First-principles data

formula  case  method  remark  2D density of Sc(film)···Pt(electrode) close contacts [per nm²]  minimum distance between Sc in the film and Pt in the electrode [Å]  average contact length d_avg from scandium in the film to platinum in the electrode [Å]
a shorted capacitor of wurtzite Al0.67Sc0.33N (0001) between Pt(110) electrodes  8 cation planes thick, ordered alloy with zigzag chains of the rarer cation, fcc Pt strained to fit the film, abrupt single-domain model, at the interface that the polarization points toward  r²SCAN+rVV10  not checked against measurements; the electrode is strained by up to 6.5%  13.3  2.74  3.01